Simulation summary

According to RPBE, TiN (#225) (pure shear stress on the (110) plane in the [001] direction) (remark: the same calculation in r2SCAN missed its lab check; in r2SCAN an instability sets in before the peak) has an ideal shear strength (first maximum of the true stress) of 55.8 GPa.

According to DFT (PBEsol), AlN (#186) (wurtzite, (11$\bar{2}$2)[11$\bar{2}$$\bar{3}$] shear, all other stress components relaxed) (remark: the same calculation in r2SCAN missed its lab check) has an ideal shear strength (first maximum of the true stress) of 11.7 GPa.

At the r2SCAN meta-GGA level, Cu (#225) (pure shear stress on the (111) plane in the [$\bar{1}$$\bar{1}$2] direction) (remark: this method missed its lab check; in r2SCAN an instability sets in before the peak) shows an ideal shear strength (first maximum of the true stress) of 10.3 GPa and a theoretical strength as a fraction of the shear modulus (τ$_{th}$/μ) of 0.274.

According to DFT (PBEsol), an ordered alloy with Pb on 1 of 16 Si sites in Si (Fd-3m) (neutral Si15Pb cell of symmetry F-43m, in shear on (111) along [11-2], other stresses relaxed) (remark: not checked against measurements; earlier instabilities weren't tested) has an ideal shear strength (first maximum of the true stress) of 5.42 GPa, a γ$_{eng}$ at τ$_{peak}$ of 26.9 % and a relative change in theoretical shear strength compared with the undoped material of -19.1 %.

According to HSE06 on r²SCAN geometries, GaN (P63mc) (wurtzite structure, in shear on (10-11) along [-12-10], other stresses relaxed) (remark: the same calculation in r2SCAN missed its lab check) has a theoretical strength in shear τ$_{th}$ (estimated at the strain of the r²SCAN stress peak) of 24.4 GPa.

At the DFT (PBEsol) level, NbN (#225) (pure shear stress on the (111) plane in the [11$\bar{2}$] direction) (remark: the same calculation in r2SCAN missed its lab check; in r2SCAN the structure is unstable, or nearly so, even before it's strained; earlier instabilities weren't tested) shows an ideal shear strength (first maximum of the true stress) of 12.7 GPa.

At the r2SCAN meta-GGA level, Au (Fm-3m) (in shear on (110) along [1-10], other stresses relaxed) (remark: this method missed its lab check; so low a stress is rough, and there may be a later peak) shows an ideal shear strength (first maximum of the true stress) of 0.77 GPa and a theoretical strength as a fraction of the shear modulus (τ$_{th}$/μ) of 0.077.

At the HSE06 on r²SCAN geometries level, SiO$_2$ (#152) (trigonal α-quartz lattice, (01$\bar{1}$1)[$\bar{1}$2$\bar{1}$$\bar{3}$] shear loading, other strains unconstrained) (remark: the same calculation in r2SCAN missed its lab check; another distortion may set in much earlier; the indices depend on the axes' setting, which may be turned 180° about c from the usual one) shows a theoretical strength in shear τ$_{th}$ (estimated at the strain of the r²SCAN stress peak) of 14.9 GPa.

According to HSE06 on r²SCAN geometries, C (Fd-3m) (under a constant hydrostatic tension of 2 GPa, in shear on (111) along [11-2], other stresses relaxed, stress and strain counted from the hydrostatic state) (remark: not checked against measurements) has a theoretical strength in shear τ$_{th}$ (estimated at the strain of the r²SCAN stress peak) of 103.1 GPa.

According to r2SCAN meta-GGA, InP (#216) (pure shear stress on the (111) plane in the [11$\bar{2}$] direction) (remark: this method missed its lab check) has an ideal shear strength (first maximum of the true stress) of 4.73 GPa and a theoretical strength as a fraction of the shear modulus (τ$_{th}$/μ) of 0.176.

According to HSE06 on r²SCAN geometries, an ordered alloy with Zn on 1 of 8 Ga sites in GaAs (F-43m) (neutral Ga7ZnAs8 cell of symmetry F-43m, in shear on (111) along [11-2], other stresses relaxed) (remark: not checked against measurements; a rough estimate, from a coarse k-mesh; earlier instabilities weren't tested) has a theoretical strength in shear τ$_{th}$ (estimated at the strain of the r²SCAN stress peak) of 6.13 GPa.

At the DFT (PBEsol) level, Mo (#229) (pure shear stress on the (001) plane in the [100] direction) (remark: the same calculation in r2SCAN missed its lab check) shows an ideal shear strength (first maximum of the true stress) of 22.0 GPa.

At the DFT (PBEsol) level, Ti (#194) (pure shear stress on the (0001) plane in the [2$\bar{1}$$\bar{1}$0] direction) (remark: the same calculation in r2SCAN missed its lab check; in r2SCAN the structure is unstable, or nearly so, even before it's strained; sensitive to the electronic smearing; earlier instabilities weren't tested) shows an ideal shear strength (first maximum of the true stress) of 5.11 GPa.

According to RPBE, Ge (#227) (pure shear stress on the (110) plane in the [1$\bar{1}$0] direction) (remark: the same calculation in r2SCAN missed its lab check) has an ideal shear strength (first maximum of the true stress) of 5.62 GPa.

At the DFT (PBEsol) level, Ir (#225) (shear plane (111), shear direction [11$\bar{2}$], constant isotropic confining pressure 4 GPa, all other stresses relaxed, stress and strain zeroed after pressurization) (remark: not checked against measurements; in r2SCAN an instability sets in before the peak) shows an ideal shear strength (first maximum of the true stress) of 21.4 GPa and a γ$_{eng}$ at τ$_{peak}$ of 15.4 %.

At the HSE06 on r²SCAN geometries level, MgO (#225) (pure shear stress on the (110) plane in the [001] direction) (remark: the same calculation in r2SCAN missed its lab check; in r2SCAN an instability sets in before the peak) shows a theoretical strength in shear τ$_{th}$ (estimated at the strain of the r²SCAN stress peak) of 44.3 GPa.

At the r2SCAN meta-GGA level, NiAl (#221) (pure shear stress on the (112) plane in the [$\bar{1}$$\bar{1}$1] direction) (remark: this method missed its lab check) shows an ideal shear strength (first maximum of the true stress) of 8.38 GPa and a theoretical strength as a fraction of the shear modulus (τ$_{th}$/μ) of 0.153.

At the DFT (PBEsol) level, Ga$_2$O$_3$ (#12) (β-Ga2O3 type, a > c > b, monoclinic angle 104°, pure shear stress on the (100) plane in the [010] direction) (remark: the same calculation in r2SCAN missed its lab check; the functionals may not fail in the same way; in r2SCAN an instability sets in before the peak; the crystal gives way abruptly) shows an ideal shear strength (first maximum of the true stress) of 14.1 GPa.

According to RPBE, ZrB2 (P6/mmm) (AlB2-type structure, in shear on (10-10) along [0001], other stresses relaxed) (remark: the same calculation in r2SCAN missed its lab check; the crystal gives way abruptly) has an ideal shear strength (first maximum of the true stress) of 46.0 GPa.

According to RPBE, Si3N4 (P63/m) (β-Si3N4-type structure, in shear on (01-10) along [0001], other stresses relaxed) (remark: the same calculation in r2SCAN missed its lab check) has an ideal shear strength (first maximum of the true stress) of 19.0 GPa.

At the DFT (PBEsol) level, LiTaO3 (R3c) (LiNbO3-type structure, in shear on (01-12) along [0-111], other stresses relaxed) (remark: the same calculation in r2SCAN missed its lab check) shows an ideal shear strength (first maximum of the true stress) of 13.3 GPa.

At the RPBE level, RuAl (#221) (pure shear stress on the (110) plane in the [1$\bar{1}$0] direction) (remark: the same calculation in r2SCAN missed its lab check) shows an ideal shear strength (first maximum of the true stress) of 16.2 GPa.

According to r2SCAN meta-GGA, Ni (#225) (pure shear stress on the (001) plane in the [100] direction) (remark: the same calculation in PBEsol missed its lab check) has an ideal shear strength (first maximum of the true stress) of 11.9 GPa.

According to r2SCAN meta-GGA, Al (#225) (shear plane (111), shear direction [11$\bar{2}$], isotropic tension held at 2 GPa, remaining stresses relaxed, with the hydrostatically expanded crystal as the stress and strain reference) (remark: not checked against measurements; in r2SCAN an instability sets in before the peak) has an ideal shear strength (first maximum of the true stress) of 3.81 GPa and a γ$_{eng}$ at τ$_{peak}$ of 19.2 %.

According to RPBE, Pd (Fm-3m) (in shear on (111) along [11-2], other stresses relaxed) (remark: the same calculation in r2SCAN missed its lab check) has an ideal shear strength (first maximum of the true stress) of 1.68 GPa.

According to DFT (PBEsol), AlAs (#216) (pure shear stress on the (111) plane in the [1$\bar{1}$0] direction) (remark: the same calculation in r2SCAN missed its lab check) has an ideal shear strength (first maximum of the true stress) of 5.56 GPa.

At the HSE06 on r²SCAN geometries level, SiC (#216) (pure shear stress on the (111) plane in the [$\bar{1}$$\bar{1}$2] direction) (remark: the same calculation in r2SCAN missed its lab check) shows a theoretical strength in shear τ$_{th}$ (estimated at the strain of the r²SCAN stress peak) of 57.8 GPa.

At the DFT (PBEsol) level, LiNbO$_3$ (#161) (LiNbO$_3$ prototype, fully relaxed shear in the (01$\bar{1}$2)[0$\bar{1}$11] slip system) (remark: the same calculation in r2SCAN missed its lab check) shows an ideal shear strength (first maximum of the true stress) of 10.2 GPa.